Computed values

Formula  Symmetry  Case  measured  Method  Remark  Result
Ti3Se4Te2  No. 12  -  -  LDA  -  DOS near E_F (about ±0.2 eV) 0.395 states/eV per atom
TiTa2RhAl8  No. 25  -  -  r2SCAN  -  mass per unit volume 6.549 g/cm³; mean distance to the closest neighbouring atom 2.667 angstrom; cell parameter a 3.921 angstrom; b lattice parameter 3.953 angstrom; c 11.92 angstrom; mean Rh-site bond distance (CN = 12) 2.768 angstrom
cubic cadmium selenide  No. 216  -  band gap 1.7 eV (zincblende, 300 K)  HSE06  -  calculated E_g 1.57 eV
ZrSiO4 (zirconium silicate)  No. 141  -1% biaxial strain in the (110) plane  -  PBEsol  -  calculated E_g^dir 4.944 eV
PbZrP2O8  No. 12  -  -  r2SCAN  -  average volume per atom 14.2 Å³ per atom
TaV2Si6  C222  at 5 GPa  -  SG4  -  average volume per atom 12.8 Å³ per atom
SrGaP2O8  No. 12  -  -  r2SCAN  -  calculated E_g 0.00 eV
Sr2Sc2O5  No. 123  -2.25% biaxial strain in the (100) plane  -  mBJ  -  calculated E_g^dir 4.169 eV
Cs2SnCl2At2  No. 139  at 2 GPa  -  SCAN  -  electron effective mass 0.25 m₀
MgCdZn2S4  I-42m  -  -  r2SCAN  -  hole effective mass (harmonic mean over directions) 0.486 m₀
ordered Mg0.6Hg0.4Se  No. 119  +1.5% biaxial strain in the (001) plane  -  r2SCAN  -  average volume per atom 27.7 Å³ per atom
Mg4ZnHgAs4  No. 156  -  -  TASK  -  median photon energy of the optical transitions 4.575 eV
C4H21NO6  No. 11  at 0.5 GPa  -  DD-r2SCANH  -  calculated E_g 8.74 eV
CaHfN2  No. 141  on the lattice of CaTiN2  -  PBEsol  -  DOS near E_F (about ±0.2 eV) 0.025 states/eV per atom
Ca4Ni4Si3Ge  No. 146  +1.5% biaxial strain in the (0001) plane  -  HSE06  -  DOS near E_F (about ±0.4 eV) 0.253 states/eV per atom; elastic strain energy 3.626 meV atom⁻¹; mean in-plane stress (negative in compression) 1.950 GPa
CoCuAs  P4/nmm  -  -  PET-OMat-S (machine-learned potential)  -  average volume per atom 13.3 Å³ per atom
NbW3Se7Te  No. 156  -  -  TASK  -  DOS near E_F (about ±0.4 eV) 0.224 states/eV per atom
ZrB2C  No. 166  on the lattice of UB2C  -  PBEsol  -  minimum optical phonon frequency ω_min at the Γ point (imaginary modes negative) -87.64 cm^-1
LiRuNiGa  F-43m  -  -  PBEsol+DMFT  -  calculated E_g 0.00 eV
Cu2NiSn  No. 123  -  -  optB88-vdW  -  minimum optical phonon frequency ω_min at the Γ point (imaginary modes negative) 118.7 cm^-1
Ni2CuZn  Fm-3m  -  -  RPA@r2SCAN  -  enthalpy of formation -0.11 eV/atom
LaMgGa4  No. 191  -  -  LAK  doubtful  DOS near E_F (about ±0.2 eV) 0.367 states/eV per atom
TiAu3  No. 221  -  -  EAM (force field)  -  average volume per atom 17.5 Å³ per atom
RhCo3Ag3Au  P-4m2  on the lattice of RhCo3Ag3Cu  -  WC  -  DOS near E_F (about ±0.2 eV) 1.106 states/eV per atom; spin polarization near the Fermi level -70.20 %; max. atomic spin moment m_s 1.768 μB
GaAl5As4Sb2  No. 156  +1.8% shear strain between [0001] and [1-100]  -  HSE06  -  mean distance to the closest neighbouring atom 2.502 angstrom; shortest Sb nearest-neighbour distance 2.584 angstrom; maximum distance from Sb to its first-shell neighbors 2.665 angstrom
kesterite Ag2ZnSiS4  -  -4.5% biaxial strain in the (001) plane, other dimensions held  unstrained Ag2ZnSiS4 (Pc): optical gap 3.28 eV  HSE06  -  calculated E_g^dir 3.287 eV; elastic strain energy 43.95 meV atom⁻¹; mean in-plane stress (negative in compression) -8.089 GPa
RbAuCl4 (rubidium tetrachloroaurate)  No. 15  -  -  LDA  doubtful  hole effective mass (harmonic mean over directions) 3.052 m₀
BaBiSe2F  No. 129  +1.5% uniaxial strain along [110]  -  GLLB-SC  -  calculated E_g^dir 1.452 eV
NbW2Re4  No. 107  -  -  r2SCAN  -  DOS near E_F (about ±0.2 eV) 0.764 states/eV per atom
Ta3Ir2PdGaAlIn  No. 6  +0.75% uniaxial strain along [001]  -  PBEsol  -  calculated E_g 0.00 eV
Pd3TeSSe4  No. 156  -  -  r2SCAN  doubtful: it includes the strain energy of another functional's geometry  enthalpy of formation -0.29 eV/atom
PdTe2 (palladium ditelluride)  No. 164  +2.25% shear strain between [0001] and [1-100]  unstrained PdTe2 (C6, P-3m1): band gap 0 eV (a metal, no gap)  HSE06  -  calculated E_g 0.00 eV